the reaction Si3H8* → SiH3SiH2* + SiH3* on Si-terminated C49-TiSi2(021) (axes a < c < b) by harmonic transition-state theory on rev-vdW-DF2 (remark: this method missed its lab check on barriers; an adsorbate has partly split; further bonds break past the saddle) -> log10 of the forward rate constant in s⁻¹ (200 °C) 11.5, log10 of the forward rate constant in s⁻¹ (300 °C) 11.7, log10 of the forward rate constant in s⁻¹ (400 °C) 11.9